Calculated properties

reaction H2* → 2 H* on Si-terminated tetragonal MoSi2(112) precovered with 16.9 Si per nm², 1.24 nm² cell; rev-vdW-DF2 (remark: the layer has a lower arrangement that the search missed; the surface itself rearranges; counts from the reactant's rearranged layer); transition-state H–H bond length for the bond being broken: 0.98 Å; magnitude of the imaginary vibrational wavenumber at the saddle point, slab kept rigid: 812 cm^-1; net QTAIM charge on the adsorbate in the transition state: -0.30 e; ΔZPE‡ (forward): -0.05 eV
H2(a) + O(a) → OH(a) + H(a) on Ru(10-15); rev-vdW-DF2; transition-state H–H bond length for the bond being broken: 1.05 Å; d_TS(H-O), forming bond: 1.34 Å; magnitude of the imaginary vibrational wavenumber at the saddle point, slab kept rigid: 1374 cm^-1; net QTAIM charge on the adsorbate in the transition state: -0.80 e; ΔZPE‡ (forward): -0.02 eV